Relaxed structures from a DFT study of Re (P63/mmc); in shear on (0001) along [1-100]

They can include metastable forms, forms that only their symmetry keeps from distorting, and reference structures, such as a clean host or a free molecule. Many lattices were held, and may come from another functional.

The crystal (Re), relaxed in r2SCAN with its shear strain held at 1.4% and its other strains free:
{"group": "C2/m", "cell": {"a": 4.774, "b": 2.757, "c": 4.463, "beta": 90.8}, "sites": [["Re", "4i", 0.1667, 0.5, 0.25]]}

The crystal (Re), relaxed in r2SCAN with its shear strain held at 3.5% and its other strains free:
{"group": "C2/m", "cell": {"a": 4.773, "b": 2.757, "c": 4.467, "beta": 92.0}, "sites": [["Re", "4i", 0.1668, 0.5, 0.25]]}

The crystal (Re), relaxed in r2SCAN with its shear strain held at 7% and its other strains free:
{"group": "C2/m", "cell": {"a": 4.772, "b": 2.763, "c": 4.481, "beta": 94.0}, "sites": [["Re", "4i", 0.1731, 0.5, 0.2426]]}

The crystal (Re), relaxed in r2SCAN with its shear strain held at 10.5% and its other strains free:
{"group": "C2/m", "cell": {"a": 4.761, "b": 2.789, "c": 4.48, "beta": 96.0}, "sites": [["Re", "4i", 0.1837, 0.5, 0.2387]]}

The crystal (Re), relaxed in r2SCAN with its shear strain held at 5.25% and its other strains free:
{"group": "C2/m", "cell": {"a": 4.773, "b": 2.759, "c": 4.475, "beta": 93.0}, "sites": [["Re", "4i", 0.1701, 0.5, 0.2445]]}

The crystal (Re), relaxed in r2SCAN with its shear strain held at 6.12% and its other strains free:
{"group": "C2/m", "cell": {"a": 4.773, "b": 2.76, "c": 4.478, "beta": 93.5}, "sites": [["Re", "4i", 0.1715, 0.5, 0.2433]]}

The crystal (Re), relaxed in r2SCAN with its shear strain held at 7.88% and its other strains free:
{"group": "C2/m", "cell": {"a": 4.773, "b": 2.765, "c": 4.485, "beta": 94.5}, "sites": [["Re", "4i", 0.1748, 0.5, 0.2413]]}

The crystal (Re), relaxed in r2SCAN with its shear strain held at 9.63% and its other strains free:
{"group": "C2/m", "cell": {"a": 4.765, "b": 2.781, "c": 4.482, "beta": 95.5}, "sites": [["Re", "4i", 0.1806, 0.5, 0.2394]]}

The crystal (Re), relaxed in r2SCAN with its shear strain held at 9.19% and its other strains free:
{"group": "C2/m", "cell": {"a": 4.768, "b": 2.775, "c": 4.485, "beta": 95.25}, "sites": [["Re", "4i", 0.1787, 0.5, 0.2399]]}

The crystal (Re), relaxed in r2SCAN with its shear strain held at 8.75% and its other strains free:
{"group": "C2/m", "cell": {"a": 4.77, "b": 2.77, "c": 4.487, "beta": 94.99}, "sites": [["Re", "4i", 0.1771, 0.5, 0.2404]]}

The crystal (Re), relaxed in r2SCAN with its shear strain held at 8.39% and its other strains free:
{"group": "C2/m", "cell": {"a": 4.772, "b": 2.767, "c": 4.487, "beta": 94.79}, "sites": [["Re", "4i", 0.176, 0.5, 0.2408]]}

The crystal (Re), relaxed in PBEsol with its shear strain held at 1.4% and its other strains free:
{"group": "C2/m", "cell": {"a": 4.774, "b": 2.757, "c": 4.454, "beta": 90.8}, "sites": [["Re", "4i", 0.1667, 0.5, 0.25]]}

The crystal (Re), relaxed in PBEsol with its shear strain held at 3.5% and its other strains free:
{"group": "C2/m", "cell": {"a": 4.773, "b": 2.757, "c": 4.458, "beta": 92.0}, "sites": [["Re", "4i", 0.1669, 0.5, 0.25]]}

The crystal (Re), relaxed in PBEsol with its shear strain held at 7% and its other strains free:
{"group": "C2/m", "cell": {"a": 4.768, "b": 2.762, "c": 4.473, "beta": 94.0}, "sites": [["Re", "4i", 0.1713, 0.5, 0.2456]]}

The crystal (Re), relaxed in PBEsol with its shear strain held at 10.5% and its other strains free:
{"group": "C2/m", "cell": {"a": 4.759, "b": 2.786, "c": 4.477, "beta": 95.99}, "sites": [["Re", "4i", 0.1828, 0.5, 0.2402]]}

The crystal (Re), relaxed in PBEsol with its shear strain held at 5.25% and its other strains free:
{"group": "C2/m", "cell": {"a": 4.77, "b": 2.759, "c": 4.465, "beta": 93.0}, "sites": [["Re", "4i", 0.1679, 0.5, 0.2489]]}

The crystal (Re), relaxed in PBEsol with its shear strain held at 6.12% and its other strains free:
{"group": "C2/m", "cell": {"a": 4.769, "b": 2.76, "c": 4.469, "beta": 93.5}, "sites": [["Re", "4i", 0.1692, 0.5, 0.2477]]}

The crystal (Re), relaxed in PBEsol with its shear strain held at 9.63% and its other strains free:
{"group": "C2/m", "cell": {"a": 4.762, "b": 2.778, "c": 4.478, "beta": 95.49}, "sites": [["Re", "4i", 0.1794, 0.5, 0.2412]]}

The crystal (Re), relaxed in PBEsol with its shear strain held at 9.19% and its other strains free:
{"group": "C2/m", "cell": {"a": 4.765, "b": 2.772, "c": 4.481, "beta": 95.24}, "sites": [["Re", "4i", 0.1775, 0.5, 0.2417]]}

The crystal (Re), relaxed in PBEsol with its shear strain held at 8.75% and its other strains free:
{"group": "C2/m", "cell": {"a": 4.767, "b": 2.768, "c": 4.481, "beta": 94.99}, "sites": [["Re", "4i", 0.176, 0.5, 0.2424]]}

The crystal (Re), relaxed in PBEsol with its shear strain held at 8.29% and its other strains free:
{"group": "C2/m", "cell": {"a": 4.768, "b": 2.765, "c": 4.48, "beta": 94.73}, "sites": [["Re", "4i", 0.1746, 0.5, 0.2431]]}

The crystal (Re), relaxed in RPBE with its shear strain held at 1.4% and its other strains free:
{"group": "C2/m", "cell": {"a": 4.82, "b": 2.783, "c": 4.5, "beta": 90.8}, "sites": [["Re", "4i", 0.1667, 0.5, 0.25]]}

The crystal (Re), relaxed in RPBE with its shear strain held at 3.5% and its other strains free:
{"group": "C2/m", "cell": {"a": 4.819, "b": 2.784, "c": 4.504, "beta": 92.0}, "sites": [["Re", "4i", 0.1668, 0.5, 0.25]]}

The crystal (Re), relaxed in RPBE with its shear strain held at 7% and its other strains free:
{"group": "C2/m", "cell": {"a": 4.818, "b": 2.788, "c": 4.52, "beta": 94.0}, "sites": [["Re", "4i", 0.1726, 0.5, 0.2433]]}

The crystal (Re), relaxed in RPBE with its shear strain held at 10.5% and its other strains free:
{"group": "C2/m", "cell": {"a": 4.808, "b": 2.812, "c": 4.523, "beta": 96.0}, "sites": [["Re", "4i", 0.1829, 0.5, 0.2391]]}

The crystal (Re), relaxed in RPBE with its shear strain held at 5.25% and its other strains free:
{"group": "C2/m", "cell": {"a": 4.817, "b": 2.785, "c": 4.512, "beta": 93.0}, "sites": [["Re", "4i", 0.1686, 0.5, 0.2473]]}

The crystal (Re), relaxed in RPBE with its shear strain held at 6.12% and its other strains free:
{"group": "C2/m", "cell": {"a": 4.818, "b": 2.786, "c": 4.516, "beta": 93.5}, "sites": [["Re", "4i", 0.1704, 0.5, 0.2452]]}

The crystal (Re), relaxed in RPBE with its shear strain held at 9.63% and its other strains free:
{"group": "C2/m", "cell": {"a": 4.811, "b": 2.804, "c": 4.524, "beta": 95.5}, "sites": [["Re", "4i", 0.1798, 0.5, 0.24]]}

The crystal (Re), relaxed in RPBE with its shear strain held at 9.19% and its other strains free:
{"group": "C2/m", "cell": {"a": 4.814, "b": 2.799, "c": 4.526, "beta": 95.24}, "sites": [["Re", "4i", 0.1781, 0.5, 0.2405]]}

The crystal (Re), relaxed in RPBE with its shear strain held at 8.29% and its other strains free:
{"group": "C2/m", "cell": {"a": 4.817, "b": 2.792, "c": 4.526, "beta": 94.73}, "sites": [["Re", "4i", 0.1752, 0.5, 0.2417]]}

The crystal (Re), relaxed in RPBE with its shear strain held at 8.75% and its other strains free:
{"group": "C2/m", "cell": {"a": 4.816, "b": 2.795, "c": 4.527, "beta": 94.99}, "sites": [["Re", "4i", 0.1766, 0.5, 0.2411]]}
